Formula & Symmetry & Case & Functional & Result \\
\hline
rhombohedral LiK₂BiCl₆ & R3, rhombohedral & - & GGA-PBEsol & lattice parameter a 7.298 Å; lattice parameter c 17.71 Å; mass density 3.091 g/cc; mean NN distance 2.690 Å \\
Sc3As2S & Immm & -1% biaxial strain in the (100) plane & r²SCAN & lattice parameter a 3.834 Å; unit-cell edge length b 5.340 Å; lattice parameter c 11.32 Å; mass density 4.538 g/cc; mean NN distance 2.670 Å; minimum first-shell distance around Sc 2.670 Å \\
monoclinic Pb₇Sn₃ & C2/m, monoclinic & -2% biaxial strain in the (001) plane & GGA-PBEsol & lattice parameter a 17.06 Å; unit-cell edge length b 4.846 Å; lattice parameter c 7.023 Å; mass density 10.48 g/cc; mean NN distance 3.346 Å; minimum first-shell distance around Pb 3.321 Å \\
GeSi11C2 & R3m & - & r²SCAN & lattice parameter a 3.652 Å; lattice parameter c 63.44 Å; mass density 2.757 g/cc; mean NN distance 2.167 Å; minimum first-shell distance around Ge 2.301 Å; distance from Ge to its farthest first-shell neighbor 2.374 Å \\